Simulation summary

We ran r2SCAN+rVV10 on Bi3 Pd3 Y1 [Cm] and found that its theoretical density is 10.40 g/cm³, its formation energy ΔE_cp relative to the most competing phases is 74 meV per atom, its cohesive energy per atom is 4.17 eV atom⁻¹ and its Fermi-level density of states is 0.36 per eV per atom.

We ran DFT-r2SCAN on In3 O6 Y1 [Ibca] and found that its theoretical density is 6.47 g/cm³, its formation energy ΔE_cp relative to the most competing phases is 31 meV per atom and its cohesive energy per atom is 5.16 eV atom⁻¹.

We ran DFT-r2SCAN on Fe2TaSn [Fm-3m] and found that its theoretical density is 11.63 g/cm³, its cohesive energy per atom is 5.15 eV atom⁻¹ and its Fermi-level density of states is 0.312 per eV per atom.

When As2 Mg1 Se6 Zr1 [Pmc2₁] is calculated with r2SCAN+rVV10, the theoretical density is 4.79 g/cm³, the formation energy ΔE_cp relative to the most competing phases is 62 meV per atom and the cohesive energy per atom is 3.79 eV atom⁻¹.

We ran DFT-r2SCAN on Fe4 Pd1 Rh3 [P4/mmm] and found that its theoretical density is 9.79 g/cm³ and its formation energy ΔE_cp relative to the most competing phases is 45 meV per atom.

When O4 Sn1 Te1 [C2] is calculated with r2SCAN+rVV10, the theoretical density is 6.51 g/cm³, the formation energy ΔE_cp relative to the most competing phases is 27 meV per atom and the cohesive energy per atom is 4.41 eV atom⁻¹.

We ran DFT-r2SCAN on As24 Ca1 Fe8 [Pm-3] (NM calculation) and found that its theoretical density is 6.72 g/cm³, its cohesive energy per atom is 3.41 eV atom⁻¹ and its Fermi-level density of states is 0.849 per eV per atom.

We ran r2SCAN+rVV10 on O14 Sr6 [C2/m] and found that its theoretical density is 4.49 g/cm³, its formation energy ΔE_cp relative to the most competing phases is 7 meV per atom and its cohesive energy per atom is 4.53 eV atom⁻¹.

When phosphonium bromide [P4/nmm] is calculated with r2SCAN+rVV10, the theoretical density is 2.50 g/cm³, the formation energy ΔE_cp relative to the most competing phases is -123 meV per atom and the cohesive energy per atom is 2.62 eV atom⁻¹. Measurements on it find a density of 2.38 g/cm³.

When O5 W1 Zn3 [P1] is calculated with DFT-r2SCAN, the theoretical density is 7.05 g/cm³, the formation energy ΔE_cp relative to the most competing phases is 75 meV per atom and the cohesive energy per atom is 4.68 eV atom⁻¹.

We ran r2SCAN+rVV10 on Sb4 Sr3 Y2 [P1] and found that its theoretical density is 5.23 g/cm³, its formation energy ΔE_cp relative to the most competing phases is 63 meV per atom and its cohesive energy per atom is 4.11 eV atom⁻¹.

When InTe2 [Cc] is calculated with r2SCAN+rVV10, the theoretical density is 5.92 g/cm³, the formation energy ΔE_cp relative to the most competing phases is 91 meV per atom and the cohesive energy per atom is 2.82 eV atom⁻¹.

When Co1 Cu1 F7 Sc1 [P-1] is calculated with r2SCAN+U, the theoretical density is 4.08 g/cm³ and the formation energy ΔE_cp relative to the most competing phases is 25 meV per atom.

We ran DFT-r2SCAN on N5 Nb1 Sc2 Zr1 [Cmcm] (NM calculation) and found that its theoretical density is 5.51 g/cm³, its cohesive energy per atom is 6.62 eV atom⁻¹ and its Fermi-level density of states is 0.011 per eV per atom.

We ran DFT-r2SCAN on O5 W1 Zn2 [P2₁/c] and found that its theoretical density is 6.88 g/cm³, its formation energy ΔE_cp relative to the most competing phases is 98 meV per atom and its cohesive energy per atom is 5.06 eV atom⁻¹.

We ran DFT-r2SCAN on NiZrN2 [Pnma] and found that its theoretical density is 6.02 g/cm³ and its cohesive energy per atom is 5.87 eV atom⁻¹.

We ran DFT-r2SCAN on Ir1 O4 Y1 [P2₁/c] and found that its theoretical density is 7.88 g/cm³, its formation energy ΔE_cp relative to the most competing phases is 11 meV per atom and its cohesive energy per atom is 5.87 eV atom⁻¹.

We ran DFT-r2SCAN on Cu1 Fe2 S4 [R3m] and found that its theoretical density is 4.63 g/cm³, its formation energy ΔE_cp relative to the most competing phases is 88 meV per atom and its cohesive energy per atom is 4.02 eV atom⁻¹.

When C2 Cr4 Ge1 In1 [P6₃/mmc] is calculated with DFT-r2SCAN, the theoretical density is 6.79 g/cm³, the cohesive energy per atom is 4.44 eV atom⁻¹ and the Fermi-level density of states is 0.443 per eV per atom.

We ran r2SCAN+rVV10 on Cd3 Pr2 Sb4 [Pc] and found that its theoretical density is 6.65 g/cm³, its formation energy ΔE_cp relative to the most competing phases is 15 meV per atom and its Fermi-level density of states is 0.09 per eV per atom.

We ran DFT-r2SCAN on Ga1 N1 Ti1 [P3m1] and found that its theoretical density is 5.66 g/cm³, its formation energy ΔE_cp relative to the most competing phases is 191 meV per atom, its cohesive energy per atom is 5.21 eV atom⁻¹ and its Fermi-level density of states is 0.46 per eV per atom.

When F1 Mg1 P1 Sr1 [P6₃mc] is calculated with DFT-r2SCAN, the theoretical density is 3.21 g/cm³, the formation energy ΔE_cp relative to the most competing phases is 49 meV per atom and the cohesive energy per atom is 4.21 eV atom⁻¹.

When Ba1 O8 P2 Si1 [C2/m] is calculated with r2SCAN+rVV10, the theoretical density is 4.00 g/cm³, the formation energy ΔE_cp relative to the most competing phases is -31 meV per atom and the cohesive energy per atom is 5.96 eV atom⁻¹.

When Ni1 O5 Zn1 Zr1 [P-1] is calculated with r2SCAN+U, the theoretical density is 5.94 g/cm³ and the formation energy ΔE_cp relative to the most competing phases is 86 meV per atom.